FrBiF6 (R-3) was studied in PET-MAD-S 1.6 (machine-learned potential) (remark: without LO-TO splitting), where its highest zone-center phonon equals 535 cm⁻¹.
Within PBEsol, MoSi5Ge6 (P3m1) (remark: without LO-TO splitting) is found to have a highest zone-center phonon of 398 cm⁻¹.
Within HSE06, Zr2CoGe (P2_1/m) (remark: without LO-TO splitting) is found to have a highest zone-center phonon of 240 cm⁻¹.
Ti2PdNiZn2In2 (P-4m2) (constrained to the Zr2PdNiZn2In2 lattice) was studied in r2SCAN (remark: without LO-TO splitting), where its highest zone-center phonon equals 214 cm⁻¹.
Sc2SnSe (R-3m) was studied in PBEsol (remark: without LO-TO splitting), where its highest zone-center phonon equals 289 cm⁻¹.
Ba2SiS4 (Ama2) (on the lattice of Sr2SiS4) was studied in HSE06 (remark: without LO-TO splitting), where its highest zone-center phonon equals 552 cm⁻¹.
Within PBEsol, InGaN2 (R-3m) (under biaxial strain of -0.8% in the (10-10) plane) (remark: without LO-TO splitting) is found to have a highest zone-center phonon of 574 cm⁻¹.
Within PBEsol, Mg2Zn3Se5 (I-4m2) (remark: without LO-TO splitting) is found to have a highest zone-center phonon of 342 cm⁻¹.